{"formula": "CuGaS2", "sg": "No. 156", "case": "ε_biax = -1% in the (0001) plane", "xc": "PET-OMat-S (machine-learned potential)", "E_strained − E_unstrained [meV atom⁻¹]": 1.735, "mean in-plane stress σ_∥ (positive = tensile) [GPa]": -1.442}
{"formula": "Cd2SeTe", "sg": "No. 31", "case": "sheared by +4.5% between the [001] and [100] axes", "xc": "PET-OMat-S (machine-learned potential)", "E_strained − E_unstrained [meV atom⁻¹]": 2.366, "shearing stress [GPa]": 0.517}
{"formula": "Y4MgZnS8", "sg": "No. 216", "case": "+1.5% axial strain along [111] at fixed cross-section", "xc": "PBEsol", "E_strained − E_unstrained [meV atom⁻¹]": 1.698, "uniaxial normal stress (compression negative) [GPa]": 1.624}
{"formula": "W2PtNi", "sg": "No. 47", "case": "ε_biax = +0.5% in the (001) plane", "xc": "EAM (force field)", "E_strained − E_unstrained [meV atom⁻¹]": 0.598, "mean in-plane stress σ_∥ (positive = tensile) [GPa]": 1.254}